Simulation summary

Within LAK on r2SCAN geometries, an In atom (bonded to 6 O; 2.62 Å from the defect) at an O vacancy holding two H (charge +2; as one H on metal and a hydroxyl; the missing O was bonded to 2 In and 2 Ga; nearest metals Ga at 2.0 Å, In at 2.2 Å, Ga at 2.2 Å, In at 2.7 Å and Ga at 3.4 Å) in amorphous InGaO_x (In/Ga = 3/1) (remark: such values missed their lab check, which had only other elements; a learned potential made the glass) is found to have a quadrupole coupling C_Q of ¹¹⁵In of 188 MHz.
Within ωB97M-V/C-PCM//B3LYP-D4, the aqueous cleavage of the Si-Si bond of Si(SiH3)F2-SiH3 (a cluster model of silicon) by HF2⁻ (3 further explicit waters, etchant at 1 mol/L, associative path) (remark: this method missed its lab check; in ωB97M-V/SMD it lies below a neighboring minimum, so is no barrier from that side) is found to have a Gibbs energy of the fourth transition state relative to the separated reactants (2 H transfers, 25 °C) of 27.6 kJ/mol.
the gas-phase ligand exchange Ir(acac)(CO)2 + AlCl3 → IrCl(CO)2 + Al(acac)Cl2 (acac: acetylacetonate) was studied in PBE0-D3(BJ)//ωB97X-D3(BJ) (remark: not checked against measurements), where its transition-state enthalpy at 298 K (relative to the separated reactants, singlet path, step 1 of 2) equals -82.3 kJ/mol.
B replacing O (BO) in B1 MgO was studied in r2SCAN with HSE06 band edges (remark: the host's gap may be too narrow), where its transition level above valence band (0/-1) equals 5.03 eV, its transition level below conduction band (0/-1) equals 1.50 eV, its transition level above valence band (-1/-2) equals 6.05 eV and its transition level below conduction band (-1/-2) equals 0.49 eV.
Interstitial H (charge 0; as H on metal; nearest metals Zn at 1.7 Å, In at 2.1 Å, Zn at 2.4 Å, Zn at 2.9 Å and In at 3.0 Å) in amorphous InZnO_x (In/Zn = 1/1) was studied in r2SCAN meta-GGA (remark: not checked against measurements; a learned potential made the glass; the structure isn't a minimum in HSE06; this form is never the stable one in HSE06), where its standard deviation of the whole ESR pattern from In, Ga and H hyperfine splittings equals 25.8 mT, its standard deviation of the whole ESR pattern from In, Ga and H hyperfine splittings (without the nucleus that adds most) equals 14.7 mT and its participation ratio of the spin (as a share of a cell of about 160 atoms) equals 0.051.
Within optB88-vdW//rev-vdW-DF2, Al(N(CH3)2)2* + TiF4* → Al(N(CH3)2)2F* + TiF3* on the Al-terminated Al3Ti(110) surface (remark: the same calculation in rev-vdW-DF2 missed its lab check) is found to have an activation barrier from the separately adsorbed reactants of 0.52 eV.
the reaction Mo(NH)Cl4* + H* → Mo(NH)Cl3* + HCl* on Mo/N-terminated β-Mo2N(001) was studied in RPBE//rev-vdW-DF2 (remark: close to its periodic image, so may depend on the cell's size; only an estimate, as no saddle converged), where its activation barrier from the separately adsorbed reactants equals 3.02 eV.
Within HSE06 ΔSCF on r2SCAN+rVV10 geometries, a surface O atom (bonded to H and 2 Al, and to Zr of the adsorbate; donating 2 H bonds to O; level with the adsorbate-free surface's top heavy atom; one of 3 alike) beside intact adsorbed ZrI4 on hydroxylated α-Al2O3(0001) termination with 15.3 μ-OH/nm² (adsorption density 0.73 nm⁻²) (remark: its lab check passed, but had no case like this) is found to have a core-level O 1s binding energy (from the vacuum level of the adsorbate-free surface, calibrated to one measured line) of 536.02 eV and a core-level O 1s binding-energy shift (relative to the substrate's own line) of 1.86 eV.
Within r2SCAN meta-GGA, Ni replacing Si (NiSi) in 3C-SiC (F-43m, cubic) (spin state with total moment 2 μB for defect charge 0 and 3 μB for defect charge -1) is found to have a mass-weighted displacement ΔQ between the charge states (0/-1) of 0.68 amu^½ Å and a largest displacement of an atom between the charge states (0/-1) of 0.05 Å.
The etch step *W + *Br → WBr(g) (the W is an adatom, and takes Br from the terrace) on W(110) with a terrace Br coverage of 0.9 nm⁻² (cell area 1.13 nm²) was studied in rev-vdW-DF2//r2SCAN+rVV10 (remark: not checked against measurements; the open-shell product is less sure), where its reaction energy (to the separated products) equals 7.56 eV, its desorption energy of the gaseous product equals 7.23 eV and its desorption energy of the gaseous product (from its lowest adsorbed form found) equals 7.36 eV.
An O atom (bonded to 1 In, 1 Ga and 1 Zn at 1.84 to 2.09 Å) in a-InGaZnO4 (cooling rate 270 K/ps) (sample 1, generated by quenching, no defect introduced) was studied in LAK on r2SCAN geometries (remark: such values missed their lab check; a learned potential made the glass), where its quadrupole coupling C_Q of ¹⁷O equals -5.37 MHz.
A Ga atom (neighbours O at 1.84, 1.85, 1.90 and 2.28 Å; nearest metal Ga at 2.96 Å; 2.5 Å from the defect) with the most spin in its sphere at an O vacancy (charge +1; the missing O was bonded to 2 Ga and 1 Zn; nearest metals Ga at 1.7 Å, Ga at 2.5 Å, Zn at 2.8 Å, Ga at 3.4 Å and Ga at 3.6 Å) in amorphous GaZnO_x (Ga/Zn = 5/1) was studied in r2SCAN meta-GGA (remark: a learned potential made the glass; it may ionize in a larger cell; this form is never the stable one in HSE06), where its net s spin on the atom (in its PAW sphere) equals 0.081 electrons, its net p spin on the atom (in its PAW sphere) equals 0.059 electrons and its net d spin on the atom (in its PAW sphere) equals 0.006 electrons.
Within r2SCAN-D4//PBE0-D3(BJ), gaseous CoCl2(C2H4) is found to have an energy of the broken-symmetry doublet relative to the quartet of 38.1 kJ/mol.
Within TASK on r2SCAN geometries, GaN (P63mc) with S on 2.78% of the N sites (1.2×10²¹ cm⁻³) (periodic array of neutral dopants, at the undoped r2SCAN lattice, no spin-orbit coupling) (remark: the same calculation in HSE06 missed its lab check) is found to have an optical effective mass along c (undoped host with as many electrons in rigid bands) of 0.409 m_e and an optical effective mass perpendicular to c (undoped host with as many electrons in rigid bands) of 0.465 m_e.
A surface Ti atom (bonded to H and 8 Si; level with the adsorbate-free surface's top heavy atom) beside reacted SiHMe3 (split into C3H9Si (on Si and Ti) and H (on Si and Ti)) on bare (001) surface of C54-TiSi2 (adsorption density 0.64 nm⁻²) was studied in r2SCAN+rVV10 (remark: the thin slab distorts; the surface is metastable, as it has a lower form; other products may be lower), where its bond length Ti-H equals 1.96 Å, its shortest bond length Ti-Si equals 2.55 Å and its longest bond length Ti-Si equals 2.95 Å.
Within rev-vdW-DF2 with HSE06 band edges, Er replacing Ga (ErGa) in wurtzite GaN (P63mc, hexagonal) (using elemental reference phases for the atomic chemical potentials) (remark: the guest's 4f shell is frozen; not checked against measurements) is found to have a formation energy with Fermi level in mid gap of -0.84 eV and a most stable charge with Fermi level in mid gap of 0.00 e.